DFT results

alpha-PbO2-type magnesium difluoride, Ag_{Mg}, sublattice concentration 1/8 by HSE06 → substitution energy 8.2 eV
La2MnIr3Si4 in C222, #21, Ge_{Si} (site 3 of 3), sublattice concentration 1/12 by MACE-MPA-0 (machine-learned potential) → substitution energy 0.4 eV
K5PdO2Br in P4/mmm, Ca substituting for K (10-fold site), 1 in 20 by r2SCAN+rVV10 → substitution energy -0.6 eV
PtS in P42/m, C substituting for S, 1 in 16 by PBEsol (remark: doubtful: this method may have relaxed the cell to another structure than the given one) → substitution energy 4.0 eV